Simulation summary

At the DFT-PBE level, a neutral O vacancy (site 5 of 5) in LiHFePO5 (space group P-1) (36-atom cell) (remark: not the ground state) shows a total spin moment ms of the cell of 18 μB and a maximum site-projected spin moment of 3.756 μB.
As measured, bulk HgTe (F-43m) has a band gap of 0.0 eV (300 K). At the DFT-HSE06 level, the (110) face of coloradoite (HgTe) (9.2 Å thick) shows a theoretical energy band gap of 1.25 eV.
According to DFT (LDA), neutral antisite germanium on the silicon sublattice (Ge_Si) (site 2 of 8) in GeSi2 (space group Cm, no. 8) (supercell of 24 atoms, under silicon-rich conditions) has a ΔEf of -0.03 eV.
At the DFT-PBEsol level, neutral interstitial selenium (Se_i) in NaCl-type YSe (cell size N_atoms = 32) shows a density of states N(E) averaged over approximately EF ± 0.4 eV of 0.466 states/eV per atom.
At the DFT-PBE level, Al2CTe (11-20) (space group R3m, no. 160) (5.5 Å thick) shows a mean distance to the closest neighbouring atom of 2.106 angstrom, a slab thickness between the outermost nuclei of 4.564 angstrom and a smallest interatomic separation of 1.873 angstrom.
According to DFT-PBEsol, Co8Si2VGe (space group Pm, no. 6) has a volume per atom of 10.6 Å³/atom.
At the DFT-PBE level, the (10-10) face of moncheite (PtTe2) (14.0 Å thick) shows a density of states N(E) averaged over approximately EF ± 0.2 eV of 0.394 states/eV per atom.
At the DFT-r2SCAN level, Ni2CaP2 (100) (space group I4/mmm, no. 139) (7.7 Å thick) shows a work function of 3.90 eV.
At the DFT-r2SCAN level, neutral carbon at an interstitial site (C_i) in dhcp Pd (space group P63/mmc, no. 194) (36-atom supercell, referenced to the pure elements) shows a ΔEf of 0.35 eV.
According to r2SCAN+rVV10, an ultrathin sheet of Pt3HfS3Se5 (space group Pm, no. 6) (2L) (remark: doubtful) has an E_vac − E_VBM of 5.62 eV.
In experiments on bulk SiC (hexagonal, P63mc), the band gap is 3.0 eV (293 K). According to PW91, rock-salt SiC (001) (8.1 Å thick) has a theoretical energy band gap of 0.00 eV.
According to PET-OMat-S (machine-learned potential), Sn4As3 (10-11) (space group R-3m, no. 166) (3.5 Å thick) has an E_surf of 0.47 J m-2.
According to DFT (LDA), TiCl4 (space group C2/c) (remark: doubtful: it includes the strain energy of another functional's geometry) has an E_f of -1.78 eV/atom.
At the HSE06@PBE level, AlIn2Sb3 (100) (space group I-4m2, no. 119) (9.1 Å thick) shows a theoretical energy band gap of 1.24 eV.
At the SevenNet-0 (machine-learned potential) level, a neutral O interstitial in delta′-Ti2N (space group I41/amd) (30-atom cell, Ti-rich) shows a ΔEf of -4.42 eV.
According to HSEsol, an ultrathin sheet of Ga2ZnP2I2 (remark: doubtful) has a CBM depth below vacuum of 3.50 eV.
At the DFT-HSE06 level, a thin film exposing the (110) face of InSb (about 9 Å thick, with arsenic in place of the outermost antimony) shows an E_vac − E_VBM of 5.10 eV.
At the DFT-PBEsol level, AlGaInN3 (010) (space group Cm, no. 8) (8.1 Å thick) shows an E_surf of 1.83 J m-2.
At the AM05 level, aluminum-site cadmium (Cd_Al) (next to 6 Al and 6 Nb) in AlMoNbC (space group P-6m2, no. 187) (25% Cd doping) shows a density of states N(E) averaged over approximately EF ± 0.4 eV of 0.537 states/eV per atom.
At the PET-OMat-S+D3(BJ) (machine-learned potential) level, an ultrathin sheet of 1T-SnSSe (3L) shows a cleavage energy Ecl of 0.35 J m-2.
At the PBE+D3(BJ) level, AlGaO3 (100) (space group Pmn21, no. 31) (6.1 Å thick) (remark: doubtful: the cells may differ in a second way, such as a distortion that only some of them made, so their differences needn't come from the stated change) shows an E_vac − E_VBM of 6.96 eV.
At the optB88-vdW level, Ir2MgSi (space group Fm-3m, no. 225) shows a density of states N(E) averaged over approximately EF ± 0.4 eV of 0.481 states/eV per atom.
According to MACE-MPA-0+D3(BJ) (machine-learned potential), a neutral N vacancy (site 4 of 8) in SiGe5N8 (space group Pm) (28-atom cell, from the pure elements) has a ΔEf of 2.25 eV.
According to PBE+D3(BJ), a neutral Se vacancy (site 2 of 6) in HfZr3S2Se6 (space group Pm) (24-atom cell, from the pure elements) (remark: doubtful) has a ΔEf of 3.39 eV.